Computed values

HSE06 ΔSCF on r2SCAN+rVV10 geometries gives an O atom (in C5H5F3O2; bonded to H and C; donating an H bond to O) of reacted trifluoroacetylacetone (enol) (turned into C6H8F3O2 (with CH3 from the slab, on Si)) on trimethylsilylated α-cristobalite SiO₂(101) (2.4 OSiMe3/nm², 2.4 OH/nm²) (0.61 nm⁻² coverage) (remark: not checked against measurements; one of several forms of this termination; other products may be lower) a core-level O 1s binding-energy shift (relative to O bonded to H and C in gaseous Htfac) of -1.46 eV.

RPBE on rescaled r2SCAN geometries predicts that cleavage on the (111) plane of ZrN [Fm-3m] (cut between atomic planes 1.32 Å apart, with N outermost on one side and Zr on the other) (remark: not checked against measurements) has a work of cleavage into two relaxed (1×1) surfaces of 4.92 J/m2, a rigid decohesion energy (sum over both surfaces, no relaxation) of 8.21 J/m2 and a peak cohesive stress in unrelaxed cleavage, approximated by the stress at r2SCAN's peak-stress opening of 48.4 GPa.

binary-encounter-Bethe (BEB) theory on G0W0 levels//ωB97X-D3(BJ) gives gaseous SnPhCl3 (name: trichloro(phenyl)tin) (remark: not checked against measurements) a Maxwellian electron-impact ionization rate coefficient at Te = 2 eV of 5.9e-16 m³/s, a Maxwellian electron-impact ionization rate coefficient at Te = 3 eV of 5.3e-15 m³/s, a Maxwellian electron-impact ionization rate coefficient at Te = 5 eV of 3.6e-14 m³/s and a Maxwellian electron-impact ionization rate coefficient at Te = 10 eV of 1.9e-13 m³/s.

rev-vdW-DF2 predicts that an ordered monolayer of the sulfonic acid C4H10O3S (R-SO3H → RSO3* + H*, R = butyl, H* on a surface anion) on uncovered (110) surface of SnO₂ with the rutile structure (packing density 3.11 molecules/nm², 2 per supercell) (remark: sensitive to the slab's thickness) has a gauche defect count of the molecular tails of 0 per cell, a mean molecule–substrate bond count of 1.5 per molecule and a mean O_ads–Sn_surf bond length of 2.17 Å.

r2SCAN meta-GGA predicts that an O vacancy with added 2 H near the interface of amorphous HfO₂ on amorphous SiO₂ (model 2) (1.0 angstroms inside the HfO₂ (amorphous) from interface 1) (remark: one site in one model; a lower structure may be missing; the passivant doesn't stay bonded at the defect; a nearby site is lower; a lower state of another sort isn't counted; not checked against measurements) has a binding energy of 2 H relative to free atoms (positive = bound), with the Fermi level at the valence band maximum of amorphous HfO₂ of 8.93 eV.

ωB97M-V/SMD//B3LYP-D4 gives Si–O bond cleavage in SiF₃-OSiH₃ (a cluster model of SiO₂) by aqueous NH₂OH attacking through its O atom (associative pathway, 3 additional explicit waters, etchant concentration 1 mol/L) (remark: this method missed its lab check) an Eel(INT3, adduct) − Eel(separated reactants) of -88.3 kJ mol⁻¹, an electronic energy of TS4 relative to separated reactants, 2 H transfers of -54.8 kJ mol⁻¹, an electronic energy of INT4 (adduct) relative to the separated reactants of -57.5 kJ mol⁻¹, a hydrogen-transfer TS5 electronic energy relative to separated reactants of -57.9 kJ mol⁻¹, an Eel(INT5, adduct) − Eel(separated reactants) of -68.2 kJ mol⁻¹ and an electronic energy of the sixth transition state relative to the separated reactants, Si-O breaks of -52.9 kJ mol⁻¹.

G0W0@ωB97X-D3(BJ)//ωB97X-D3(BJ) predicts that gaseous AsCl2(NHMe) (name: dichloro(methylamino)arsine) has an EB of occupied level 1 (numbered from the HOMO, degenerate levels grouped) of 10.1 eV, an EB of occupied level 2 (numbered from the HOMO, degenerate levels grouped) of 10.4 eV, an EB of occupied level 3 (numbered from the HOMO, degenerate levels grouped) of 11.2 eV, an EB of occupied level 4 (numbered from the HOMO, degenerate levels grouped) of 11.7 eV, an EB of occupied level 5 (numbered from the HOMO, degenerate levels grouped) of 12.0 eV and an EB of occupied level 6 (numbered from the HOMO, degenerate levels grouped) of 12.8 eV.

transition-state theory on HSE06-D3(BJ)//r2SCAN+rVV10 gives the reaction SnH4(g) → SnH3* + H* (dissociative adsorption; SnH3 goes to the Ge atom and H to the Sn atom) at neighbouring atoms of two dimers in one row (bare Ge and bare Sn) on unpassivated, adsorbate-free Ge(001) surface, 2×1 (periodic surface cell, 2.56 nm²) (remark: r2SCAN+rVV10 missed its lab check on barriers; a barrierless path may exist; a lower path may exist; may be too high, as neighbouring dimers tilt alike at a saddle) a log10 of the reaction rate per free site in s⁻¹ from the gas at 1 Torr and 300 °C of 0.7, a log10 of the reaction rate per free site in s⁻¹ from the gas at 1 Torr and 400 °C of 1.0, a log10 of the reaction rate per free site in s⁻¹ from the gas at 1 Torr and 500 °C of 1.3, a log10[k(300 °C)/s⁻¹], starting from the adsorbed state of 5.7, a log10[k(400 °C)/s⁻¹], starting from the adsorbed state of 6.7 and a log10[k(500 °C)/s⁻¹], starting from the adsorbed state of 7.5.